Calculated properties

At the DFT (r2SCAN) level, a sheet of HfSn2PtSe8 shows a lattice constant a of 3.787 Å, a lattice constant b of 12.90 Å and a height between the outermost atoms of 3.176 Å. At the SevenNet-l3i5 (machine-learned potential) level, LiBa2CuP2 (space group P-6m2) shows a bulk modulus of 50 GPa. According to DFT (LDA), a (101)-oriented surface of V6Ga2C (space group I4/mmm) (film thickness 17.6 Å) has a work function of 4.61 eV. According to r2SCAN+rVV10, a (100)-oriented surface of InGaWO6 (space group P-42_1m) (film thickness 4.7 Å) has a surface energy of 1.26 J/m². At the r2SCAN+rVV10 level, the point defect W_Bi (next to 3 S) in Bi3Te2S (space group P-3m1) (doped with 4.17% tungsten) shows a calculated gap between filled and empty levels of 0.000 eV. According to QSGW, NaSrBO3 (space group C2/m) has a calculated band gap of 7.81 eV. According to DFT (PBEsol), Al2Ga2SeTe5 (space group P1) has a volume of 29.9 Å³ per atom. According to hybrid DFT (HSE06), a neutral Ir vacancy (next to 2 Ir and 10 Ni) in Ir3Ni5 (space group Cmmm) (32-atom cell, Ni-rich) (remark: doubtful: it includes the strain energy of another functional's geometry) has a defect formation energy of 2.21 eV. At the PET-OMat-S (machine-learned potential) level, La3PAs2 (space group Immm) shows a volume of 29.0 Å³ per atom. According to PBEsol+DMFT, MgLa2RhO6 (space group P21/c) has a largest lasting moment of a d shell in the paramagnet of 0.776 μB and a largest instantaneous moment of a d shell of 1.395 μB. According to BEEF-vdW, a (10-10)-oriented surface of Zr6GeSb2 (space group P-62m) (film thickness 13.0 Å) has a density of states within about 0.2 eV of the Fermi level of 0.888 states/eV per atom. According to BLYP, the (110) surface of TiHfCN (space group P4/mmm) (11.0 Å film) has a density of states within about 0.2 eV of the Fermi level of 0.262 states/eV per atom. According to DFT (r2SCAN), a (010)-oriented surface of IrPtGe2 (space group P2_1/m) (film thickness 3.7 Å) has a density of states within about 0.2 eV of the Fermi level of 0.602 states/eV per atom. At the DFT (r2SCAN) level, the point defect Ag_Pd (12-fold site) in YPd5Al (space group P4/mmm) (on 1 of 20 sublattice sites) shows a density of states within about 0.4 eV of the Fermi level of 0.276 states/eV per atom. According to rev-vdW-DF2, a film, in (001) orientation, of LaIr4Ge6 (slab thickness of about 9 Å, surface indexed in the ordered cell) has a density of states within about 0.2 eV of the Fermi level of 0.421 states/eV per atom. At the TPSS level, the point defect In_Ge (next to 3 Ir and 6 Mg) in MgIrGe (space group P-62m) (on 1 of 9 sublattice sites) (remark: doubtful: it includes the strain energy of another functional's geometry) shows a substitution energy of 1.21 eV.